Simulation summary

| Formula | Space group | measured | Theory | Result |
|---|---|---|---|---|
| Na2MnO3 | C2/m, #12 | - | r2SCAN+rVV10 | density ρ 4.06 g/cm³; decomposition energy (negative if stable) -79 meV per atom; crystal binding energy relative to isolated atoms 4.42 eV per atom |
| CdInSbTe | R3m, #160 | - | r2SCAN+rVV10 | density ρ 5.70 g/cm³; decomposition energy (negative if stable) 17 meV per atom; crystal binding energy relative to isolated atoms 2.66 eV per atom |
| Zr6ON2 | Pnnm, #58 | - | r2SCAN meta-GGA | density ρ 6.77 g/cm³; decomposition energy (negative if stable) 35 meV per atom; crystal binding energy relative to isolated atoms 6.72 eV per atom; density of states at the Fermi energy 0.70 per eV per atom |
| 1T-hafnium disulfide | - | density 6.03 g/cm³ | r2SCAN+rVV10 | density ρ 6.00 g/cm³; decomposition energy (negative if stable) -87 meV per atom; crystal binding energy relative to isolated atoms 6.09 eV per atom |
| Y3Ru2Cu | P4/mmm, #123 | - | r2SCAN meta-GGA | density ρ 7.36 g/cm³; decomposition energy (negative if stable) 7 meV per atom; crystal binding energy relative to isolated atoms 5.13 eV per atom; density of states at the Fermi energy 0.53 per eV per atom |
| Ba2Pd | Pnma, #62 | - | DFT (PBEsol) | density ρ 6.02 g/cm³; decomposition energy (negative if stable) 55 meV per atom; density of states at the Fermi energy 0.81 per eV per atom |
| Ca3ErPd4 | Im-3m, #229 | - | r2SCAN meta-GGA | density ρ 7.03 g/cm³; decomposition energy (negative if stable) 27 meV per atom; density of states at the Fermi energy 0.29 per eV per atom |
| ordered Ga0.5Al0.5Sb | R3m, #160 | - | r2SCAN+rVV10 | density ρ 4.89 g/cm³; decomposition energy (negative if stable) 3 meV per atom; crystal binding energy relative to isolated atoms 3.30 eV per atom |